Computed values

* HfMo2Mn [No. 216]: PET-OMat-S (machine-learned potential) K0 192 GPa
* Y2Hf3TiRh6 [No. 107]: r²SCAN atomic volume 18 Å³/atom
* FeRh4AuGa2 [No. 123], -3% (001) biaxial strain: GGA-PBEsol lattice constant a 3.935 Å, lattice parameter c 7.045 Å, mass per unit volume 12.24 g/cc, ⟨dNN⟩ 2.599 Å, shortest bond length from Au to its first coordination sphere 2.729 Å, maximum distance from Au to its first-shell neighbors 2.782 Å
* Mg5ZrTa3 [C2/c]: r²SCAN atomic volume 21 Å³/atom
* hexagonal ZrO, pressure: 5 GPa: WC DOS near EF (about ±0.2 eV) 0.048 states/eV per atom
* VRuFePt [No. 47]: r²SCAN (remark: doubtful) lattice constant a 3.598 Å, unit cell dimension b 3.826 Å, lattice parameter c 3.979 Å, mass per unit volume 12.22 g/cc, ⟨dNN⟩ 2.626 Å
* Fe2Pt3Pd2 [No. 12], uud state: HSE magnetic moment 0.4 μ_B/atom
* Hf3PdCoAgAl3 [No. 174]: GGA-PBEsol DOS near EF (about ±0.2 eV) 0.441 states/eV per atom